Compound; Symmetry; Case; Functional; Remark; Result
HfCuPb; Pnma; -; MGGAC; -; DOS within ~0.4 eV of EF 0.489 states/eV per atom
FeAu2In; Pmmm; uniaxial strain ε = +3% along [100]; vdW-DF-C09; -; "DOS within ~0.4 eV of EF 0.764 states/eV per atom; maximum spin magnetic moment on a single atom 2.631 μ_B"
Nb4Co3Ni3Cu2; Pm; under biaxial strain of -0.8% in the (001) plane; HSE06; doubtful: this method may have relaxed the cell to another structure than the given one; DOS within ~0.4 eV of EF 0.785 states/eV per atom
NbWMn2; P4/mmm; P4/mmm site ordering, fraction of unlike pairs = 67%; HSE06; -; DOS within ~0.4 eV of EF 0.426 states/eV per atom